Simulation summary

We ran hybrid DFT (HSE06) on the point defect Va<sub>In</sub> in bixbyite indium oxide (charge +1, spin 1, on the In site with 6 O at a mean 2.19 Å, about C1 symmetry, nucleus: In with 5 O at 2.10 to 2.19 Å, 4.58 Å from the atom with the most spin, mean of 2 alike) (remark: a lower, rearranged state exists; the state is in doubt; the isotropic part lacks core polarization) and found that its principal ¹¹⁵In hyperfine value (smallest in size) is -13.9 MHz, its principal ¹¹⁵In hyperfine value (middle in size) is -14.7 MHz and its principal ¹¹⁵In hyperfine value (largest in size) is -15.3 MHz.